{"compound": "the reaction Si3H8* → SiH3SiH2SiH2* + H* on Si-terminated NbSi2(10-12) precovered with 5.2 I per nm²", "system": "1.53 nm² cell", "method": "RPBE//rev-vdW-DF2", "remark": "the surface itself rearranges; the layer rearranges into a higher form than its reference, and a lower one may exist; any barrier to entering the layer is left out; no saddle, as the path falls straight to the products", "energy of the proposed path's top relative to the gas-phase reactant [eV]": 0.64}
{"compound": "RhCl₃* → RhCl₂* + Cl* on Rh(111) precovered with 5.0 C₂H₅/nm²", "system": "1.01 nm² cell", "method": "rev-vdW-DF2", "remark": "this method missed its lab check on clean surfaces' barriers; no saddle, and the path may rise further", "energy of the proposed path's top relative to the gas-phase reactant [eV]": -3.58}